Task: estimate the r2SCAN result for Sc2Cr4Ga3N3 in C2/c.
Answer: E(VB) − E(VB−1) in the spin channel of the valence-band maximum 0.20 eV

Q: What does r2SCAN give for KCu3Se2 in C2/m?
A: The conduction-band density-of-states effective mass is 0.20 mₑ, the CB effective density of states at 300 K is 2.3e+18 cm^-3, the splitting between the lowest and second-lowest conduction bands is 0.83 eV, the m_h* is 0.70 mₑ, the valence-band density-of-states effective mass is 2.7 mₑ and the effective DOS N_v (T = 300 K) is 1.1e+20 cm^-3.